DFT results

We ran r2SCANh on LuNaO2 [R-3m] and found that its net moment is 0.0 μB per atom.
We ran Boltzmann equation in PET-OMat, on a structure that the potential relaxed and DFT didn't on Gd2Mo3O12 [C2/c] (temperature: 300) (remark: without scattering by spins) and found that its lattice thermal conductivity along b at 300 K by the Boltzmann equation in a learned potential is 1.73 W/(m K) and its lattice thermal conductivity along c at 300 K by the Boltzmann equation in a learned potential is 1.88 W/(m K).
We ran a learned potential, quasi-harmonic to first order, on a structure that the potential relaxed and DFT didn't on ScLaO3 [Pnma] and found that its mean linear thermal expansion at 300 K by a learned potential is 6.6 10⁻⁶/K, its mean linear thermal expansion from 300 to 1000 K by a learned potential is 7.8 10⁻⁶/K, its mean Grüneisen parameter at 300 K by a learned potential is 1.34, its thermal pressure coefficient at 300 K by a learned potential is 3.35 MPa/K, its thermal expansion along a at 300 K by a learned potential is 3.5 10⁻⁶/K and its thermal expansion along b at 300 K by a learned potential is 8.4 10⁻⁶/K.
When In3Bi3Se8 [R-3m] is calculated with r2SCAN+rVV10, the density is 6.35 g/cm³, the energy above competing phases is 89 meV/atom, the cohesive energy is 3.12 eV/atom and the states at Fermi level is 0.21 per eV per atom.
We ran r2SCAN+rVV10, averaged at 300 K on SnTiO4 [Cmmm] and found that its mean hole mass is 1.70 mₑ.
We ran DFT (r2SCAN) on Zn2GeSiN4 [P21] and found that its density is 5.53 g/cm³, its energy above competing phases is 6 meV/atom and its cohesive energy is 4.48 eV/atom.
When thortveitite-type In2Ge2O7 is calculated with hybrid DFT (HSE06), the complexity factor of the electrons in HSE06 is 1, the electron mass in HSE06, in the lightest direction is 0.27 mₑ, the electron mass in HSE06, in the heaviest direction is 0.30 mₑ, the assured complexity factor of the electrons in HSE06 is 1, the assured density-of-states mass of the electrons in HSE06 is 0.28 mₑ and the least vertical distance from the electrons' band to the next, near its edge, in HSE06, up to 5 eV is 4.61 eV.
We ran an optimally tuned hybrid (PBE-based) on CuYBaSe3 [Cmcm] and found that its tuned share of exact exchange at short range is 36.1 % and its spread of the Wannier function that it's tuned on is 2.66 Å².
When Cd2TeSe [P-4m2] is calculated with r2SCAN+rVV10, the density is 5.70 g/cm³, the energy above competing phases is 14 meV/atom and the cohesive energy is 2.56 eV/atom.
When GaTa3O9 [Pmc21] is calculated with DFT (r2SCAN), the volume is 12 Å³ per atom.
We ran DFT (r2SCAN) on spinel Cr2CoO4 and found that its shear modulus is 83 GPa and its Young's modulus is 218 GPa.
When a (010)-oriented CuSr2GeSi2 surface [Fmmm] is calculated with DFT (r2SCAN), the surface energy is 1.2 J/m².